{"formula": "MgSnS2", "case": "atomically thin sheet, uniaxial Δa/a0 = +4%, with a the shortest lattice vector", "xc": "DFT (r2SCAN)", "mean nearest-neighbour (NN) spacing [angstrom]": 2.466, "thickness d from the bottommost to the topmost atom [angstrom]": 4.664, "smallest first-neighbour distance of magnesium [angstrom]": 2.326, "longest Mg–neighbour distance in the first coordination sphere [angstrom]": 2.332, "transverse in-plane strain ε_trans [%]": -2.670}
{"formula": "trigonal MgCd5S3Se3", "sg": "P3m1", "case": "(0001)-plane biaxial strain: -1.5%, cell clamped out of plane", "xc": "DFT (PBE)", "mean nearest-neighbour (NN) spacing [angstrom]": 2.550, "smallest first-neighbour distance of sulfur [angstrom]": 2.446, "longest S–neighbour distance in the first coordination sphere [angstrom]": 2.565}
{"formula": "hexagonal Ag3Sb", "sg": "P-6m2", "case": "(0001)-plane biaxial strain: +2%, cell clamped out of plane", "xc": "DFT (PBEsol)", "mean nearest-neighbour (NN) spacing [angstrom]": 2.912, "smallest first-neighbour distance of silver [angstrom]": 2.852, "longest Ag–neighbour distance in the first coordination sphere [angstrom]": 3.128}
{"formula": "hexagonal GST-225", "sg": "P-3m1", "case": "shear strain of +2.4% between the [0001] and [1-100] directions", "xc": "rev-vdW-DF2", "mean nearest-neighbour (NN) spacing [angstrom]": 2.983, "smallest first-neighbour distance of germanium [angstrom]": 2.963, "longest Ge–neighbour distance in the first coordination sphere [angstrom]": 3.016}
{"formula": "LiBS2", "sg": "R3m", "case": "on the lattice of LiBSe2", "xc": "DFT (PBE)", "mean nearest-neighbour (NN) spacing [angstrom]": 2.035, "mean radius of the first coordination shell around the sulfur site [angstrom]": 2.132}
{"formula": "tetragonal barium titanium oxide", "sg": "P4mm", "case": "lattice parameters set to PbTiO3 values", "xc": "DFT (PBEsol)", "mean nearest-neighbour (NN) spacing [angstrom]": 2.059, "mean distance d_avg of the 8 nearest atoms from the Ba site [angstrom]": 2.756}
{"formula": "trigonal NbVN2", "sg": "P3m1", "case": "(0001)-plane biaxial strain: +1%, cell clamped out of plane", "xc": "DFT (PBE)", "mean nearest-neighbour (NN) spacing [angstrom]": 2.150, "smallest first-neighbour distance of niobium [angstrom]": 2.202, "longest Nb–neighbour distance in the first coordination sphere [angstrom]": 2.250}
{"formula": "trigonal TaCrCN", "sg": "P3m1", "case": "lattice parameters set to TaMoCN values", "xc": "DFT (PBEsol)", "mean nearest-neighbour (NN) spacing [angstrom]": 2.151, "mean distance d_avg of the 6 nearest atoms from the Cr site [angstrom]": 2.150}
{"formula": "orthorhombic PtNiGeSi", "sg": "Pmn21", "case": "+1.6% uniaxial deformation along [001], cell otherwise fixed", "xc": "DFT (PBEsol)", "mean nearest-neighbour (NN) spacing [angstrom]": 2.411, "smallest first-neighbour distance of germanium [angstrom]": 2.436, "longest Ge–neighbour distance in the first coordination sphere [angstrom]": 2.833}
{"formula": "W2Mo2STe7", "case": "atomically thin sheet, under an in-plane biaxial strain of +1.5%", "xc": "PBE+D3(BJ)", "mean nearest-neighbour (NN) spacing [angstrom]": 2.665, "thickness d from the bottommost to the topmost atom [angstrom]": 10.51, "smallest first-neighbour distance of sulfur [angstrom]": 2.391, "longest S–neighbour distance in the first coordination sphere [angstrom]": 2.407}
{"formula": "orthorhombic TiIrSi", "sg": "Pnma", "case": "+3.6% uniaxial deformation along [010], cell otherwise fixed", "xc": "DFT (PBEsol)", "mean nearest-neighbour (NN) spacing [angstrom]": 2.493, "smallest first-neighbour distance of silicon [angstrom]": 2.397, "longest Si–neighbour distance in the first coordination sphere [angstrom]": 2.755}
{"formula": "monoclinic Ba3Cd2As4", "sg": "C2/m", "case": "lattice parameters set to Ba3Zn2As4 values", "xc": "DFT (PBE)", "mean nearest-neighbour (NN) spacing [angstrom]": 2.869, "mean distance d_avg of the 4 nearest atoms from the Cd site [angstrom]": 2.766}
{"formula": "tetragonal tungsten dioxide", "sg": "P42/mnm", "case": "lattice parameters set to SnO2 values", "xc": "DFT (PBE)", "mean nearest-neighbour (NN) spacing [angstrom]": 2.029, "mean distance d_avg of the 6 nearest atoms from the W site [angstrom]": 2.097}
{"formula": "monoclinic ordered Cd0.5Zn0.5Cl2", "sg": "C2/m", "case": "(100)-plane biaxial strain: +2.4%, cell clamped out of plane", "xc": "PBE+D3(BJ)", "mean nearest-neighbour (NN) spacing [angstrom]": 2.531, "smallest first-neighbour distance of cadmium [angstrom]": 2.655, "longest Cd–neighbour distance in the first coordination sphere [angstrom]": 2.669}
{"formula": "orthorhombic barium bromide", "sg": "Pnma", "case": "lattice parameters set to BaI2 values", "xc": "DFT (PBE)", "mean nearest-neighbour (NN) spacing [angstrom]": 3.337, "mean radius of the first coordination shell around the bromine site [angstrom]": 3.454}
{"formula": "rhombohedral CuNbO3", "sg": "R-3c", "case": "(0001)-plane biaxial strain: +2%, cell clamped out of plane", "xc": "DFT (PBE)", "mean nearest-neighbour (NN) spacing [angstrom]": 2.042, "smallest first-neighbour distance of oxygen [angstrom]": 2.042, "longest O–neighbour distance in the first coordination sphere [angstrom]": 2.044}
{"formula": "cubic Ni2FeSi", "sg": "Fm-3m", "case": "lattice parameters set to Ru2FeSi values", "xc": "DFT (PBE)", "mean nearest-neighbour (NN) spacing [angstrom]": 2.556, "mean distance d_avg of the 8 nearest atoms from the Ni site [angstrom]": 2.556}
{"formula": "SnSTe", "case": "atomically thin sheet", "xc": "DFT (PBEsol)", "mean nearest-neighbour (NN) spacing [angstrom]": 2.710, "thickness d from the bottommost to the topmost atom [angstrom]": 3.752, "a [angstrom]": 3.795, "unit-cell edge length b [angstrom]": 6.704, "mean radius of the first coordination shell around the tin site [angstrom]": 2.616}
{"formula": "MgZn5O6", "sg": "P-3m1", "case": "-3% uniaxial strain along [11-20], other dimensions held", "xc": "DFT (PBE)", "mean nearest-neighbour (NN) spacing [angstrom]": 2.125, "smallest first-neighbour distance of oxygen [angstrom]": 2.094, "longest O–neighbour distance in the first coordination sphere [angstrom]": 2.187}
{"formula": "tetragonal Ca2SnGeF8", "sg": "P4mm", "case": "lattice parameters set to Sr2SnGeF8 values", "xc": "r2SCAN+rVV10", "mean nearest-neighbour (NN) spacing [angstrom]": 2.166, "mean distance d_avg of the 4 nearest atoms from the Ca site [angstrom]": 2.349}
{"formula": "tetragonal Ba2SnTiO6", "sg": "P4/mmm", "case": "shear strain of +3% between the [100] and [001] directions", "xc": "DFT (PBE)", "mean nearest-neighbour (NN) spacing [angstrom]": 2.192, "smallest first-neighbour distance of oxygen [angstrom]": 1.995, "longest O–neighbour distance in the first coordination sphere [angstrom]": 2.109}
{"formula": "tetragonal sodium lanthanum titanate", "sg": "P4/mmm", "case": "shear strain of +1.8% between the [100] and [001] directions", "xc": "DFT (PBE)", "mean nearest-neighbour (NN) spacing [angstrom]": 2.095, "smallest first-neighbour distance of titanium [angstrom]": 1.894, "longest Ti–neighbour distance in the first coordination sphere [angstrom]": 2.042}
{"formula": "orthorhombic TiVO4", "sg": "Cmmm", "case": "lattice parameters set to TiNbO4 values", "xc": "DFT (PBEsol)", "mean nearest-neighbour (NN) spacing [angstrom]": 1.951, "mean distance d_avg of the 6 nearest atoms from the V site [angstrom]": 1.971}
{"formula": "Si6CGe5", "sg": "P3m1", "case": "+3% biaxial strain in the (0001) plane, other dimensions held", "xc": "DFT (PBEsol)", "mean nearest-neighbour (NN) spacing [angstrom]": 2.318, "smallest first-neighbour distance of silicon [angstrom]": 1.902, "longest Si–neighbour distance in the first coordination sphere [angstrom]": 2.426}
{"formula": "ordered W0.25Mo0.75O3", "case": "atomically thin sheet, uniaxially strained in-plane by +2%, normal to a shortest lattice vector, remaining dimensions unchanged", "xc": "DFT (r2SCAN)", "mean nearest-neighbour (NN) spacing [angstrom]": 1.801, "thickness d from the bottommost to the topmost atom [angstrom]": 6.303, "smallest first-neighbour distance of oxygen [angstrom]": 1.662, "longest O–neighbour distance in the first coordination sphere [angstrom]": 1.966}
{"formula": "orthorhombic LiCuBr2", "sg": "Pmn21", "case": "lattice parameters set to LiCuCl2 values", "xc": "DFT (PBEsol)", "mean nearest-neighbour (NN) spacing [angstrom]": 2.382, "mean distance d_avg of the 4 nearest atoms from the Br site [angstrom]": 2.482}
{"formula": "AgCrP2Se6", "case": "atomically thin sheet, uniaxial ΔL/L0 = +2.4% along the in-plane direction orthogonal to a shortest lattice vector", "xc": "DFT (PBEsol)", "mean nearest-neighbour (NN) spacing [angstrom]": 2.308, "thickness d from the bottommost to the topmost atom [angstrom]": 3.347, "smallest first-neighbour distance of chromium [angstrom]": 2.516, "longest Cr–neighbour distance in the first coordination sphere [angstrom]": 2.530, "transverse in-plane strain ε_trans [%]": -1.001}
{"formula": "antimony(III) sulfide", "case": "atomically thin sheet, under an in-plane biaxial strain of -0.5%", "xc": "DFT (PBEsol)", "mean nearest-neighbour (NN) spacing [angstrom]": 2.691, "thickness d from the bottommost to the topmost atom [angstrom]": 6.499, "smallest first-neighbour distance of antimony [angstrom]": 2.649, "longest Sb–neighbour distance in the first coordination sphere [angstrom]": 2.859}
{"formula": "monoclinic ordered Ga0.5Al1.5O3", "sg": "Cm", "case": "+1.6% uniaxial deformation along [001], cell otherwise fixed", "xc": "DFT (PBEsol)", "mean nearest-neighbour (NN) spacing [angstrom]": 1.811, "smallest first-neighbour distance of aluminum [angstrom]": 1.770, "longest Al–neighbour distance in the first coordination sphere [angstrom]": 2.027}
{"formula": "rhombohedral Ba2SrSeO6", "sg": "R-3", "case": "lattice parameters set to Ba2SrWO6 values", "xc": "DFT (PBEsol)", "mean nearest-neighbour (NN) spacing [angstrom]": 2.119, "mean distance d_avg of the 6 nearest atoms from the Se site [angstrom]": 1.847}
{"formula": "InGa3O6", "sg": "R3", "case": "+3% biaxial strain in the (0001) plane, other dimensions held", "xc": "DFT (LDA)", "mean nearest-neighbour (NN) spacing [angstrom]": 1.981, "smallest first-neighbour distance of oxygen [angstrom]": 1.953, "longest O–neighbour distance in the first coordination sphere [angstrom]": 2.276}
{"formula": "tetragonal YInF6", "sg": "P4/mmm", "case": "(110)-plane biaxial strain: +1.5%, cell clamped out of plane", "xc": "DFT (r2SCAN)", "mean nearest-neighbour (NN) spacing [angstrom]": 2.120, "smallest first-neighbour distance of indium [angstrom]": 2.078, "longest In–neighbour distance in the first coordination sphere [angstrom]": 2.145}